Calculated properties

## Ruddlesden-Popper phase Ca2ZrO4, at zero stress
DFT-LDA results
remark: not checked against measurements
energy relative to 1 perovskite CaZrO3 + 1 rock-salt CaO: 286.6 meV per formula unit